Simulation summary

[PET-OMAD-S (machine-learned potential)] gallium aluminum oxide (GaAlO3) [Cm], (001)-plane biaxial strain: -4.5%: ΔE vs. the undeformed cell = 39.16 meV atom⁻¹, average in-plane stress (tensile positive) = -12.13 GPa
[GGA-PBEsol] vanadium cadmium germanide (VCd2Ge) [P4/mmm]: average volume per atom = 17 Å³ per atom
[B3PW91] GaAl2As2Sb [P3m1]: computed band gap E_g = 1.1 eV
[r²SCAN] half-Heusler VFeSb, same cell size and shape as NbFeSb (remark: doubtful): B_0 = 60 GPa
[PET-OMat-S (machine-learned potential)] tantalum niobium carbide (Ta3Nb2C5) [C2/m], (010)-plane biaxial strain: +1.2%: average volume per atom = 11 Å³ per atom
[r²SCAN] AgScO2 [P3m1] (remark: without LO-TO splitting): maximum zone-center phonon frequency (no LO-TO splitting) = 731 cm^-1
[GGA-PBE] Hg2Zn2SeTe3 [Pm], (001)-plane biaxial strain: -2%: ΔE vs. the undeformed cell = 6.776 meV atom⁻¹, average in-plane stress (tensile positive) = -1.620 GPa
[rigid-ion Morse (force field)] ScAlO3 [P4/mbm] (remark: without LO-TO splitting): maximum zone-center phonon frequency (no LO-TO splitting) = 875 cm^-1
[PBE+D3(BJ)] WMoSSe3 [Cm], -2.4% biaxial strain in the (100) plane, other dimensions held: average distance from each atom to its closest neighbor = 2.471 Å, minimum first-shell coordination distance d_min of Mo = 2.393 Å, maximum first-shell Mo–neighbour separation r_max = 2.519 Å
[rigid-ion Morse (force field)] zirconium titanium oxide (Zr3TiO8) [I-42m], (001)-plane biaxial strain: +1%: ΔE vs. the undeformed cell = 4.247 meV atom⁻¹, average in-plane stress (tensile positive) = 5.966 GPa
[PBE+U] rubidium europium beryllium fluoride (Rb2EuBe2F8) [R-3m]: lattice parameter a = 5.599 Å, cell parameter along the c axis = 21.72 Å
[PBE0@PBE] InAlSb2 [R3m], -2% uniaxial strain along [0001]: computed band gap E_g = 1.4 eV
[LDA] CuGeO2 [P4/nmm]: mean density of states in a window of roughly ±0.2 eV centred on E_F = 0.310 states/eV per atom
[MACE-MPA-0 (machine-learned potential)] strontium tantalum tin oxide (Sr2TaSnO6) [Fm-3m] (remark: without LO-TO splitting): maximum zone-center phonon frequency (no LO-TO splitting) = 580 cm^-1
[CHGNet 0.3.0 (machine-learned potential)] Cd3S2Te [P3m1], (0001)-plane biaxial strain: -2%: average volume per atom = 29 Å³ per atom
[MACE-MPA-0 (machine-learned potential)] GeSiO4 [C2], (001)-plane biaxial strain: -3.6%: average volume per atom = 15 Å³ per atom